Calculations on two H at a single O vacancy site in amorphous In Zn oxide with In and Zn in the atomic ratio 2:1 with HSE06 (relaxed in HSE06) (remark: a learned potential made the glass; not checked against measurements; the RPA puts such levels lower in energy) yield a std. dev. of the charge-state transition level ε(+2/0) over sites of 0.11 eV and a std. dev. of ε(+2/0) across sites, each charge state taken after any hop to lower energy of 0.17 eV.
With RPBE//rev-vdW-DF2, we obtain for the reaction Ta(N(CH3)2)4(NH2)* → Ta(N(CH3)2)4(NH)* + H* on N-terminated ε-TaN(10-11) (remark: this method puts whole depositions too far uphill) a ΔE$_{rxn}$ (species adsorbed separately) of -1.42 eV.
With scalar-relativistic MP2, we obtain for an isolated system of one neutral scandium atom and one neutral lutetium atom (pair energy minus the sum of the isolated-atom energies, lowest state found) (remark: not checked against measurements; less sure, as one determinant describes the pair poorly) a potential energy of interaction with the atoms 2.4 Å apart of -0.025 eV.
Calculations on RhBi$_{3}$ (Pnma) (r2SCAN cell and atomic positions, with c > a > b) with DFT-HSE06 (remark: without dispersion, so weakly bound layers or chains may lie too far apart) yield a ballistic conductance per unit area across the (001) plane of 0.285 ×10¹⁵ S/m², a ballistic conductance per unit area across the (100) plane of 0.266 ×10¹⁵ S/m², a ballistic conductance per unit area across the (010) plane of 0.418 ×10¹⁵ S/m², a ballistic conductance per unit area across the (110) plane of 0.399 ×10¹⁵ S/m², a ballistic conductance per unit area across the (101) plane of 0.283 ×10¹⁵ S/m² and a ballistic conductance per unit area across the (011) plane of 0.403 ×10¹⁵ S/m².
Calculations on electron-impact ion-pair formation from gas-phase TiCl$_{3}$(NH$_{2}$) yielding TiCl$_{3}$⁺ and NH$_{2}$⁻ with ωB97M-V//ωB97X-D3(BJ) (remark: not checked against measurements) yield a 0 K thermochemical threshold energy of 11.71 eV.
Calculations on gaseous RuH(SiH3)(chd)(CO)2 (chd: 1,3-cyclohexadiene) with ωB97X-D3(BJ) yield a permanent electric dipole moment (μ) of 2.84 D.
Calculations on CH$_{3}$N(CH$_{2}$)CH$_{3}$/Co(0001) with RPBE//rev-vdW-DF2 (remark: the same calculation in rev-vdW-DF2 missed its lab check) yield a formation energy (gas-phase references: CH$_{4}$, NH$_{3}$, H$_{2}$) of 3.85 eV.
Calculations on the reaction cyclo[CH(SiH)CHCHCHCH]* → cyclo[CH(Si)CHCHCHCH]* + H* on Si-terminated TiSi(210) (axes b < c < a) with RPBE//rev-vdW-DF2 yield a barrier height from the adsorbed reactant to the transition state of 0.65 eV.
Calculations on a surface O atom (bonded to 2 Si; 2.3 Å below the surface's top heavy atom; one of 4 alike) of SiO$_{2}$(101) (α-cristobalite, 4.9 OCH$_{3}$ nm⁻²) with r2SCAN on r2SCAN+rVV10 geometries yield a ground-state QTAIM charge of O of -1.61 e and a q$_{Bader}$(O) with the core hole (hole charge included) of -0.89 e.
With PBEsol on HSE06 geometries, we obtain for Ti on Si's site in Si2N2O (Cmc21) (charge -2, spin 1, about C1 symmetry) (remark: this charge is never the stable one; the ground state is unsure) a spin population summed over all N atoms of 0.27 electrons, a spin population summed over all O atoms of 0.09 electrons, a spin population summed over all Si atoms of 0.19 electrons and a spin population summed over all Ti atoms of 1.45 electrons.
Calculations on P21/c Hf$_{0.5}$Zr$_{0.5}$O$_{2}$ with 3.12% of the cations replaced by Ca, charge-balanced by O vacancies at 1.56% site concentration (Zr$_{16}$Hf$_{15}$CaO$_{63}$ SQS supercell, one configuration, matched to the polar phase's (111) plane at +3% biaxial strain, own lowest-energy orientation) with DFT (LDA) (remark: not checked against measurements) yield a relative energy with respect to the ferroelectric Pca2_1 film of -44.3 meV per formula unit.
With DFT-r2SCAN, we obtain for one phosphorus atom captured by a single vacancy in copper (Cu) (Fm$\bar{3}$m) (P adjacent to 12 Cu) (remark: not checked against measurements) a binding energy E$_{b}$ between the vacancy and the P interstitial (zero-point vibrations omitted, positive if binding is favourable) of 3.48 eV and an interstitial P–vacancy binding energy including zero-point energy (positive = attractive) of 3.52 eV.
Calculations on an O atom (bonded to 1 In, 2 Ga and 1 Zn; 2.67 Å from the defect) at an O vacancy (charge +2; the missing O was bonded to 2 In, 1 Ga and 1 Zn; nearest metals In at 2.3 Å, Zn at 2.5 Å, In at 3.0 Å, Ga at 3.3 Å and Ga at 3.4 Å) in InGaZnO$_{4}$ quenched into the amorphous state at 270 K ps⁻¹ with DFT-r2SCAN (remark: not checked against measurements; a learned potential made the glass; includes a lasting rearrangement of the glass; without the cell's charged background, about 0.2 eV higher per unit of positive charge; with the core hole its sign may differ) yield an initial-state ΔBE(O 1s) vs. the O mean in the defect-free film of 1.00 eV and an O 1s binding energy shift in the initial-state approximation, relative to the same atom without the defect of 0.40 eV.
With r2SCAN-D4//ωB97X-D3(BJ), we obtain for the gas-phase reaction SiCl(CH3)3 + SiH3OSiOSiH3 → Si(CH3)3(SiCl(OSiH3)2) (second reactant: a molecular model of a twofold Si, which is a silylene; surface modeled: silica) (remark: not checked against measurements) an activation enthalpy ΔH‡ at 298 K for the singlet pathway from isolated reactants of 42.6 kJ/mol.
With DFT-PBEsol, we obtain for the band of the symmetric C-H stretch of CH3 bonded to C (3 modes per cell) at the reacting site after the step Hf(NEtMe)4 → Hf(NEtMe)3* + NEtMe* on bare (0001)-oriented β-Si$_{3}$N$_{4}$ surface (in-plane cell area of 1.5 nm²) (remark: not checked against measurements; the product may have lower forms; rough, from few k-points) an infrared intensity per cell, sum of the two in-plane polarizations of 51 km/mol.
Calculations on polar orthorhombic ZrO$_{2}$ (space group 29) with cation-site In at 6.25% and compensating O vacancies on 1.56% of the O sublattice (ε$_{biax}$ = +2%, (111) film, one Zr$_{30}$In$_{2}$O$_{63}$ SQS, monodomain, axes: 1 long, 3 along P (P = 0 in fluorite)) with DFT (LDA) (remark: not checked against measurements) yield a piezoelectric coefficient e$_{33}$ of -1.40 C m⁻², a piezoelectric coefficient e$_{31}$ of -1.47 C m⁻², a piezoelectric coefficient e$_{32}$ of -1.67 C m⁻², a piezoelectric coefficient e$_{15}$ of -0.17 C m⁻² and a piezoelectric coefficient e$_{24}$ of 0.77 C m⁻².